DFT results

We ran DFT (r2SCAN) on Au5Ca in F-43m, no. 216 (cell and coordinates from the r²SCAN meta-GGA) and found that its ρ₀ × λ, isotropic constant electron mean free path is 19.9 ×10⁻¹⁶ Ω m².

We ran hybrid DFT (HSE06) on CInY3 in Pm-3m, no. 221 (cell and coordinates from the r²SCAN meta-GGA) (remark: its Fermi surface is small, so slight doping could change this greatly) and found that its ρ₀ × λ, isotropic constant electron mean free path is 253 ×10⁻¹⁶ Ω m².

We ran DFT-PBEsol on HfVSi in P4/nmm (r2SCAN structure) and found that its resistivity–mean free path product for transport along a, constant-λ approximation is 13.3 ×10⁻¹⁶ Ω m², its resistivity–mean free path product for transport along c, constant-λ approximation is 30.1 ×10⁻¹⁶ Ω m² and its product of bulk resistivity and electron mean free path ρ_0λ (constant λ, conductivity averaged over directions) is 16.4 ×10⁻¹⁶ Ω m².

When In2NSr4 in I41/amd, no. 141 (cell and coordinates from the r²SCAN meta-GGA) is calculated with DFT (r2SCAN), the resistivity–mean free path product for transport along a, constant-λ approximation is 29.6 ×10⁻¹⁶ Ω m², the resistivity–mean free path product for transport along c, constant-λ approximation is 168 ×10⁻¹⁶ Ω m² and the product of bulk resistivity and electron mean free path ρ_0λ (constant λ, conductivity averaged over directions) is 40.8 ×10⁻¹⁶ Ω m².